Computed values

compound, system, method, remark, "integrated IR absorption intensity per cell, polarised along the surface normal [km/mol]"
α-cristobalite SiO₂(101) slab bearing 4.9 single silanols (≡Si-OH) per square nanometer of surface, "band of the O-H stretch of OH bonded to Si (one mode per cell) at the reacting site after the step O-HfCl3* + HCOOH → O-HfCl2(O2CH)* + HCl (earlier: HfCl4 binds at O-H and loses Cl as HCl), cell area 1.6 nm²", rev-vdW-DF2, not checked against measurements; the product may have lower forms, 4.2